compound	case	method	remark	result
SiH2Cl2* dissociating to SiHCl2* + H* on Co/Si-terminated CoSi(100) at 3.2 Me-amd/nm²	1.56 nm² cell, Me-amd: N,N'-dimethylacetamidinate	rev-vdW-DF2	this method missed its lab check on clean surfaces' barriers; the layer rearranges into a lower form than its reference; the layer has a lower arrangement that the search missed; only an estimate, as no saddle converged; the top lies below the separated reactants or products	reverse activation barrier from the separately adsorbed products 0.42 eV
elementary step SiH3N(CH3)2* → N(CH3)2* + SiH3* over the Si termination of NbSi2(10-12) covered by an additional 13.7 Si atoms per nm²	surface cell area 1.53 nm²	RPBE//rev-vdW-DF2	the surface itself rearranges; the layer rearranges into a higher form than its reference, and a lower one may exist; the layer has a lower arrangement that the search missed	reverse activation barrier from the separately adsorbed products 1.39 eV
Mo(PF3)6* → Mo(PF3)5* + PF3* on Mo(110) precovered with 3.4 I atoms/nm²	surface cell area 1.75 nm²	rev-vdW-DF2	this method missed its lab check on clean surfaces' barriers; an adsorbed state may be short-lived; the barrier may be too high, as the path starts above the reactants' lowest state; only an estimate, as no saddle converged	reverse activation barrier from the separately adsorbed products 3.79 eV
reaction SiH3Cl* → SiH3* + Cl* on Si-terminated IrSi(011) (axes b < a < c) precovered with 8.9 Cl per nm²	surface cell area 1.57 nm²	RPBE//rev-vdW-DF2	the layer rearranges into a higher form than its reference, and a lower one may exist	reverse activation barrier from the separately adsorbed products 2.10 eV; energy of the transition state relative to the gas-phase reactant 3.02 eV
splitting of Ni(CO)4* into Ni(CO)3* and CO* on the silicon-terminated (111) face of NiSi2 already carrying 15.6 adsorbed nickel atoms per square nanometer	surface cell area 1.15 nm²	optB88-vdW//rev-vdW-DF2	the same calculation in rev-vdW-DF2 missed its lab check on clean surfaces' barriers; the saddle is mainly another motion than the bond's breaking	reverse activation barrier from the separately adsorbed products 2.72 eV; energy of the transition state relative to the gas-phase reactant -1.04 eV
the reaction O2* → 2 O* on Rh(211) precovered with 1.7 (Cp) per nm²	1.78 nm² cell	optB88-vdW//rev-vdW-DF2	the same calculation in rev-vdW-DF2 missed its lab check on clean surfaces' barriers; the search may have missed a lower arrangement of the layer	reverse activation barrier from the separately adsorbed products 2.62 eV
TaF* to Ta* + F* step over Al-terminated Al3Ta(110) pre-covered by C at 9.3 per nm²	surface cell area 1.4 nm²	rev-vdW-DF2	this method missed its lab check on clean surfaces' barriers; the surface itself rearranges; the layer rearranges into a lower form than its reference; the layer has a lower arrangement that the search missed; the barrier may be too high, as the path starts above the reactants' lowest state; the saddle has no imaginary mode on a rigid slab; counts from the reactant's rearranged layer; the top may be too high, as its layer is in a higher form than the reactant's; the search may have missed a lower arrangement of the layer; may include a further rebuilding of the surface; the barrier may be too low, as DFT didn't follow the whole path	reverse activation barrier from the separately adsorbed products 2.40 eV
reaction Si3H8* → SiH3SiH2SiH2* + H* on Si-terminated MnP-type RhSi(011) (axes b < a < c) precovered with 12.6 Si per nm²	surface cell area 1.58 nm²	RPBE//rev-vdW-DF2	the search may have missed a lower arrangement of the layer	reverse activation barrier from the separately adsorbed products 1.18 eV; energy of the transition state relative to the gas-phase reactant 0.72 eV
decomposition of surface-bound CH3CH2I to surface-bound C2H5 and I on Ru(0001) with 11.8 coadsorbed F atoms per nm²	surface cell area 1.02 nm²	RPBE//rev-vdW-DF2	the layer rearranges into a higher form than its reference, and a lower one may exist; the barrier may be far too high, as the path may not begin at the reactant's lowest pose; only an estimate, as no saddle converged	reverse activation barrier from the separately adsorbed products 1.56 eV
Si3H8* → SiH3SiHSiH3* + H* on the Ni-terminated δ-Ni2Si(100) surface (b < a < c setting) with 13.4 Si/nm² preadsorbed	surface cell area 1.05 nm²	RPBE//rev-vdW-DF2	the surface itself rearranges	reverse activation barrier from the separately adsorbed products 2.01 eV
reaction Mo(C6H6)* → Mo(cyclo[CCHCHCHCHCH])* + H* on Si-terminated Mo3Si(110) precovered with 17.7 Si per nm²	surface cell area 1.35 nm²	rev-vdW-DF2	this method missed its lab check on clean surfaces' barriers; the surface itself rearranges; the layer rearranges into a lower form than its reference; the barrier may be far too high, as the path may not begin at the reactant's lowest pose; the search may have missed a lower arrangement of the layer; the barrier may be too low, as DFT didn't follow the whole path	reverse activation barrier from the separately adsorbed products 1.71 eV
reaction Si2H6* → 2 SiH3* on Ir(111) precovered with 2.5 Me-amd per nm²	1.61 nm² cell, Me-amd: N,N'-dimethylacetamidinate	r2SCAN+rVV10//rev-vdW-DF2	the same calculation in rev-vdW-DF2 missed its lab check on clean surfaces' barriers; a bond is so stretched that an adsorbate may be little more than its pieces; the path may rise further; only an estimate, as no saddle converged	reverse activation barrier from the separately adsorbed products 4.68 eV
CH2N* → HCN* + H* on Al-terminated θ-CuAl2(001) with 8.2 N/nm² preadsorbed	surface cell area 1.46 nm²	optB88-vdW//rev-vdW-DF2	the same calculation in rev-vdW-DF2 missed its lab check on clean surfaces' barriers; the surface itself rearranges; the layer rearranges into a higher form than its reference, and a lower one may exist; the layer rearranges into a lower form than its reference; the layer has a lower arrangement that the search missed; the search may have missed a lower arrangement of the layer; may include a further rebuilding of the surface	reverse activation barrier from the separately adsorbed products 0.54 eV
SiCl4* → SiCl3* + Cl* on Si-terminated tetragonal WSi2(112) with 4.8 Cl/nm² preadsorbed	surface cell area 1.24 nm²	rev-vdW-DF2	this method missed its lab check on clean surfaces' barriers; the surface itself rearranges; the layer rearranges into a higher form than its reference, and a lower one may exist; the barrier may be too high, as the path starts above the reactants' lowest state	reverse activation barrier from the separately adsorbed products 1.78 eV
the reaction CO2* → CO* + O* on Si-terminated tetragonal MoSi2(112) precovered with 9.7 CO per nm²	1.24 nm² cell	rev-vdW-DF2	this method missed its lab check on clean surfaces' barriers; the surface itself rearranges; the layer rearranges into a lower form than its reference; an adsorbed state may be short-lived; the layer has a lower arrangement that the search missed; the layer rearranges into a higher form than its reference, and a lower one may exist; may include a further rebuilding of the surface; the products may have a lower form, or attract; the top lies below the separated reactants or products	reverse activation barrier from the separately adsorbed products -0.02 eV
SiH3Cl* → SiH2Cl* + H* step on PtSi(011) with Si termination, axes b < a < c, and 17.7 Pt per nm² preadsorbed	surface cell area 1.58 nm²	RPBE//rev-vdW-DF2	an adsorbed state may be short-lived; the path may rise further; only an estimate, as no saddle converged; further bonds break past the saddle; the top lies below the separated reactants or products	reverse activation barrier from the separately adsorbed products 1.32 eV
elementary step AlH(CH3)2* → AlH(CH3)* + CH3* over the Al/Co termination of CoAl(110) after deposition of 14.3 Al atoms per nm²	surface cell area 0.91 nm²	rev-vdW-DF2	this method missed its lab check on clean surfaces' barriers	reverse activation barrier from the separately adsorbed products 0.40 eV; energy of the transition state relative to the gas-phase reactant -1.61 eV
the reaction HCN* → CH* + N* on Al/Sc-terminated Al3Sc(111) precovered with 12.1 N per nm²	1.16 nm² cell	r2SCAN+rVV10//rev-vdW-DF2	the same calculation in rev-vdW-DF2 missed its lab check on clean surfaces' barriers; the surface itself rearranges; the layer rearranges into a higher form than its reference, and a lower one may exist; the layer rearranges into a lower form than its reference; the layer has a lower arrangement that the search missed; may include a further rebuilding of the surface	reverse activation barrier from the separately adsorbed products 2.42 eV
TaSi2(10-12) surface reaction SiHCl3* → SiCl3* + H* (Si-terminated slab, 7.9 at./nm² of preadsorbed Si)	surface cell area 1.53 nm²	RPBE//rev-vdW-DF2	-	reverse activation barrier from the separately adsorbed products 1.10 eV; energy of the transition state relative to the gas-phase reactant 1.29 eV